When orthorhombic Ca6Si2Sb (Immm) is calculated with r²SCAN, the plasma energy is 0.90 eV, the square root of the mean-square Fermi velocity is 1.77 ×10⁵ m/s, the ρ_0λ product is 115 ×10⁻¹⁶ Ω m², the lowest Drude plasma frequency is 0.86 eV, the maximum plasma frequency is 0.93 eV and the best-axis ρλ is 108 ×10⁻¹⁶ Ω m².
We ran r²SCAN on orthorhombic Cr2Pd8As (Immm) and found that its plasma energy is 2.52 eV, its square root of the mean-square Fermi velocity is 2.56 ×10⁵ m/s, its ρ_0λ product is 22.1 ×10⁻¹⁶ Ω m², its lowest Drude plasma frequency is 2.25 eV, its maximum plasma frequency is 2.70 eV and its best-axis ρλ is 20.1 ×10⁻¹⁶ Ω m².
We ran r²SCAN on rhombohedral Ti2GeC (R-3m) and found that its plasma energy is 4.55 eV, its square root of the mean-square Fermi velocity is 4.35 ×10⁵ m/s, its ρ_0λ product is 11.7 ×10⁻¹⁶ Ω m², its lowest Drude plasma frequency is 3.77 eV, its maximum plasma frequency is 4.89 eV and its best-axis ρλ is 10.4 ×10⁻¹⁶ Ω m².
We ran r²SCAN on monoclinic ScHf4Ti (C2) and found that its plasma energy is 2.86 eV, its square root of the mean-square Fermi velocity is 3.27 ×10⁵ m/s, its ρ_0λ product is 20.6 ×10⁻¹⁶ Ω m², its lowest Drude plasma frequency is 2.46 eV, its maximum plasma frequency is 3.07 eV and its best-axis ρλ is 19.2 ×10⁻¹⁶ Ω m².
We ran r2SCAN+rVV10 on Sr2PtAs2 (C2/m) and found that its plasma energy is 2.57 eV, its square root of the mean-square Fermi velocity is 4.38 ×10⁵ m/s, its ρ_0λ product is 36.5 ×10⁻¹⁶ Ω m², its lowest Drude plasma frequency is 0.79 eV, its maximum plasma frequency is 4.00 eV and its best-axis ρλ is 17.3 ×10⁻¹⁶ Ω m².
When Ta6CoRu5 (C2/m) is calculated with r²SCAN, the plasma energy is 2.71 eV, the square root of the mean-square Fermi velocity is 2.79 ×10⁵ m/s, the ρ_0λ product is 21.4 ×10⁻¹⁶ Ω m², the lowest Drude plasma frequency is 2.22 eV, the maximum plasma frequency is 3.25 eV and the best-axis ρλ is 14.6 ×10⁻¹⁶ Ω m².
When Cr3AlC (Pm-3m) is calculated with r²SCAN, the plasma energy is 3.05 eV, the square root of the mean-square Fermi velocity is 3.34 ×10⁵ m/s, the ρ_0λ product is 17.9 ×10⁻¹⁶ Ω m² and the current spin polarization is -46 %.
When rhombohedral Ag3Zn2Ga6 (R-3m) is calculated with r²SCAN, the plasma energy is 7.56 eV, the square root of the mean-square Fermi velocity is 10.9 ×10⁵ m/s, the ρ_0λ product is 9.97 ×10⁻¹⁶ Ω m², the lowest Drude plasma frequency is 5.70 eV, the maximum plasma frequency is 8.34 eV and the best-axis ρλ is 8.39 ×10⁻¹⁶ Ω m².
When monoclinic Sc2Rh3Ga2 (C2/m) is calculated with r²SCAN, the plasma energy is 3.63 eV, the square root of the mean-square Fermi velocity is 4.65 ×10⁵ m/s, the ρ_0λ product is 18.2 ×10⁻¹⁶ Ω m², the lowest Drude plasma frequency is 3.25 eV, the maximum plasma frequency is 4.11 eV and the best-axis ρλ is 14.0 ×10⁻¹⁶ Ω m².
We ran r²SCAN on monoclinic Sr13Al14 (C2/m) and found that its plasma energy is 1.36 eV, its square root of the mean-square Fermi velocity is 2.34 ×10⁵ m/s, its ρ_0λ product is 67.2 ×10⁻¹⁶ Ω m², its lowest Drude plasma frequency is 1.14 eV, its maximum plasma frequency is 1.70 eV and its best-axis ρλ is 45.3 ×10⁻¹⁶ Ω m².
We ran r²SCAN on trigonal Pa2H2SeS (P-3m1) and found that its plasma energy is 1.83 eV, its square root of the mean-square Fermi velocity is 1.86 ×10⁵ m/s, its ρ_0λ product is 29.4 ×10⁻¹⁶ Ω m², its lowest Drude plasma frequency is 1.10 eV, its maximum plasma frequency is 2.10 eV and its best-axis ρλ is 23.0 ×10⁻¹⁶ Ω m².
When monoclinic La4PdIn (C2/c) is calculated with r²SCAN, the plasma energy is 2.07 eV, the square root of the mean-square Fermi velocity is 2.44 ×10⁵ m/s, the ρ_0λ product is 30.7 ×10⁻¹⁶ Ω m², the lowest Drude plasma frequency is 1.93 eV, the maximum plasma frequency is 2.15 eV and the best-axis ρλ is 28.2 ×10⁻¹⁶ Ω m².
When tetragonal Y6ZnAl (I4/mmm) is calculated with r²SCAN, the plasma energy is 1.83 eV, the square root of the mean-square Fermi velocity is 2.27 ×10⁵ m/s, the ρ_0λ product is 36.2 ×10⁻¹⁶ Ω m², the lowest Drude plasma frequency is 1.12 eV, the maximum plasma frequency is 2.10 eV and the best-axis ρλ is 28.0 ×10⁻¹⁶ Ω m².
When Ba3Bi2ScO9 (P-3m1) is calculated with r²SCAN, the plasma energy is 1.90 eV, the square root of the mean-square Fermi velocity is 3.84 ×10⁵ m/s, the ρ_0λ product is 58.6 ×10⁻¹⁶ Ω m², the lowest Drude plasma frequency is 0.87 eV, the maximum plasma frequency is 2.24 eV and the best-axis ρλ is 44.6 ×10⁻¹⁶ Ω m².
We ran r²SCAN on MgCu4Al (F-43m) and found that its plasma energy is 7.30 eV, its square root of the mean-square Fermi velocity is 7.73 ×10⁵ m/s and its ρ_0λ product is 7.64 ×10⁻¹⁶ Ω m².
When orthorhombic MoNiGa (Imma) is calculated with r²SCAN, the plasma energy is 3.45 eV, the square root of the mean-square Fermi velocity is 3.25 ×10⁵ m/s, the ρ_0λ product is 15.2 ×10⁻¹⁶ Ω m², the lowest Drude plasma frequency is 3.16 eV, the maximum plasma frequency is 3.92 eV and the best-axis ρλ is 12.1 ×10⁻¹⁶ Ω m².
When BaIrGa (P63/mmc) is calculated with r²SCAN, the plasma energy is 3.63 eV, the square root of the mean-square Fermi velocity is 5.88 ×10⁵ m/s, the ρ_0λ product is 22.9 ×10⁻¹⁶ Ω m², the lowest Drude plasma frequency is 2.94 eV, the maximum plasma frequency is 3.94 eV and the best-axis ρλ is 20.7 ×10⁻¹⁶ Ω m².
When Tl3RuBr2F6 (C2/m) is calculated with r²SCAN, the plasma energy is 0.46 eV, the square root of the mean-square Fermi velocity is 1.10 ×10⁵ m/s, the ρ_0λ product is 363 ×10⁻¹⁶ Ω m², the lowest Drude plasma frequency is 0.27 eV, the maximum plasma frequency is 0.60 eV and the best-axis ρλ is 281 ×10⁻¹⁶ Ω m².
We ran r²SCAN on tetragonal Ti2MnIr2AgAl2 (P-4m2) and found that its plasma energy is 3.06 eV, its square root of the mean-square Fermi velocity is 4.24 ×10⁵ m/s, its ρ_0λ product is 23.6 ×10⁻¹⁶ Ω m², its lowest Drude plasma frequency is 3.05 eV, its maximum plasma frequency is 3.07 eV and its best-axis ρλ is 22.2 ×10⁻¹⁶ Ω m².
We ran r²SCAN on hexagonal Zr3CrAl3Ge2 (P-62m) and found that its plasma energy is 2.07 eV, its square root of the mean-square Fermi velocity is 2.11 ×10⁵ m/s, its ρ_0λ product is 28.1 ×10⁻¹⁶ Ω m², its lowest Drude plasma frequency is 1.97 eV, its maximum plasma frequency is 2.26 eV and its best-axis ρλ is 23.5 ×10⁻¹⁶ Ω m².
When triclinic CaLa2Y6 (P-1) is calculated with r²SCAN, the plasma energy is 1.08 eV, the square root of the mean-square Fermi velocity is 1.27 ×10⁵ m/s, the ρ_0λ product is 59.2 ×10⁻¹⁶ Ω m², the lowest Drude plasma frequency is 0.96 eV, the maximum plasma frequency is 1.20 eV and the best-axis ρλ is 48.4 ×10⁻¹⁶ Ω m².
We ran r²SCAN on Zr6AgC4 (Cmcm) and found that its plasma energy is 2.34 eV, its square root of the mean-square Fermi velocity is 2.89 ×10⁵ m/s, its ρ_0λ product is 28.3 ×10⁻¹⁶ Ω m², its lowest Drude plasma frequency is 1.61 eV, its maximum plasma frequency is 2.85 eV and its best-axis ρλ is 19.6 ×10⁻¹⁶ Ω m².
When tetragonal CaRh2Al9 (I41/amd) is calculated with r²SCAN, the plasma energy is 2.69 eV, the square root of the mean-square Fermi velocity is 3.64 ×10⁵ m/s, the ρ_0λ product is 27.1 ×10⁻¹⁶ Ω m², the lowest Drude plasma frequency is 2.20 eV, the maximum plasma frequency is 3.45 eV and the best-axis ρλ is 17.4 ×10⁻¹⁶ Ω m².
We ran r²SCAN on Sc3CoSi2 (Pnma) and found that its plasma energy is 1.38 eV, its square root of the mean-square Fermi velocity is 1.65 ×10⁵ m/s, its ρ_0λ product is 45.4 ×10⁻¹⁶ Ω m², its lowest Drude plasma frequency is 1.15 eV, its maximum plasma frequency is 1.60 eV and its best-axis ρλ is 34.3 ×10⁻¹⁶ Ω m².
When monoclinic K2Hg2Br5 (C2/m) is calculated with r2SCAN+rVV10, the plasma energy is 2.01 eV, the square root of the mean-square Fermi velocity is 8.48 ×10⁵ m/s, the ρ_0λ product is 103 ×10⁻¹⁶ Ω m², the lowest Drude plasma frequency is 0.07 eV, the maximum plasma frequency is 3.47 eV and the best-axis ρλ is 34.6 ×10⁻¹⁶ Ω m².
When tetragonal YPd15Sn4 (P4/mmm) is calculated with r²SCAN, the plasma energy is 2.15 eV, the square root of the mean-square Fermi velocity is 4.99 ×10⁵ m/s, the ρ_0λ product is 54.3 ×10⁻¹⁶ Ω m², the lowest Drude plasma frequency is 1.57 eV, the maximum plasma frequency is 2.40 eV and the best-axis ρλ is 44.4 ×10⁻¹⁶ Ω m².
When Nb4Ru (C2/m) is calculated with r²SCAN, the plasma energy is 5.88 eV, the square root of the mean-square Fermi velocity is 5.63 ×10⁵ m/s, the ρ_0λ product is 8.71 ×10⁻¹⁶ Ω m², the lowest Drude plasma frequency is 5.33 eV, the maximum plasma frequency is 6.37 eV and the best-axis ρλ is 7.32 ×10⁻¹⁶ Ω m².
When Ca2Ni2Sn (C2/c) is calculated with r²SCAN, the plasma energy is 3.03 eV, the square root of the mean-square Fermi velocity is 3.12 ×10⁵ m/s, the ρ_0λ product is 18.9 ×10⁻¹⁶ Ω m², the lowest Drude plasma frequency is 2.30 eV, the maximum plasma frequency is 4.07 eV and the best-axis ρλ is 11.9 ×10⁻¹⁶ Ω m².
When trigonal Zr4CSb2As (P-3m1) is calculated with r²SCAN, the plasma energy is 3.16 eV, the square root of the mean-square Fermi velocity is 4.00 ×10⁵ m/s, the ρ_0λ product is 20.5 ×10⁻¹⁶ Ω m², the lowest Drude plasma frequency is 2.79 eV, the maximum plasma frequency is 3.33 eV and the best-axis ρλ is 18.5 ×10⁻¹⁶ Ω m².
We ran r²SCAN on Y3Rh2PdSn3 (P-62m) and found that its plasma energy is 3.49 eV, its square root of the mean-square Fermi velocity is 5.09 ×10⁵ m/s, its ρ_0λ product is 22.4 ×10⁻¹⁶ Ω m², its lowest Drude plasma frequency is 2.59 eV, its maximum plasma frequency is 4.82 eV and its best-axis ρλ is 12.6 ×10⁻¹⁶ Ω m².
We ran r²SCAN on tetragonal Pt12CuSn3 (P4/mmm) and found that its plasma energy is 2.95 eV, its square root of the mean-square Fermi velocity is 2.83 ×10⁵ m/s, its ρ_0λ product is 17.7 ×10⁻¹⁶ Ω m², its lowest Drude plasma frequency is 1.65 eV, its maximum plasma frequency is 3.42 eV and its best-axis ρλ is 13.7 ×10⁻¹⁶ Ω m².
When K2UZrS4 (P2/m) is calculated with r²SCAN, the plasma energy is 1.83 eV, the square root of the mean-square Fermi velocity is 2.63 ×10⁵ m/s, the ρ_0λ product is 41.4 ×10⁻¹⁶ Ω m², the lowest Drude plasma frequency is 1.04 eV, the maximum plasma frequency is 2.67 eV and the best-axis ρλ is 20.0 ×10⁻¹⁶ Ω m².